{"compound": "Gd₈Si₄O₁₉", "space_group": "P2₁", "system": "(102̄) facet", "method": "r2SCAN meta-GGA", "surface energy [J/m²]": 0.89}